DFT results

According to RPBE, an ultrathin sheet of NiO (nickel oxide) (uniaxially strained in-plane by -1.2%, normal to a shortest lattice vector) has a work function of 4.42 eV.
According to LDA, an ultrathin sheet of VNI (lattice fixed to that of TaNI) has a work function of 5.86 eV.
According to LDA, a sheet of HfTeS2 has a work function of 4.68 eV.
At the vdW-DF2 level, an ultrathin sheet of Zr₂Se₃Te (remark: doubtful) shows a work function of 5.16 eV.
According to AM05, an ultrathin sheet of FeOCl (iron oxychloride) (remark: not the ground state) has a work function of 6.13 eV.
At the PBE level, an ultrathin sheet of HfMoS₄ shows a work function of 6.15 eV.
At the PBE level, a sheet of Mo2ZrSe6 (on the lattice of Hf2ZrSe6) shows a work function of 5.53 eV.
According to PBEsol, an ultrathin sheet of NbWS₂Se₂ (remark: doubtful) has a work function of 5.45 eV.
At the LDA level, an ultrathin sheet of Mn₂SeTe (remark: doubtful) shows a work function of 4.68 eV.
At the LDA level, an ultrathin sheet of CrAsSe₄ (biaxially strained in plane by -1.5%) shows a work function of 5.53 eV.
According to r²SCAN, an ultrathin sheet of Nb₂SeTe₃ (+1.6% uniaxial strain along the shortest lattice vector, other dimensions fixed) has a work function of 5.30 eV.
At the PBEsol level, an ultrathin sheet of FeCoO₄ shows a work function of 7.44 eV.
At the PBE level, an ultrathin sheet of SnSSe (lattice fixed to that of WSSe) (remark: doubtful) shows a work function of 5.41 eV.
At the HSE06 level, an ultrathin sheet of SnSeTe (lattice fixed to that of MoSeTe) (remark: doubtful: this k-mesh is coarse for a metal) shows a work function of 5.64 eV.
According to HSE06, an ultrathin sheet of VSe₂ (vanadium diselenide) (biaxially strained in plane by +0.8%) (remark: not the ground state; doubtful: this k-mesh is coarse for a metal) has a work function of 4.76 eV.
According to WC, an ultrathin sheet of MoReS₄ has a work function of 4.51 eV.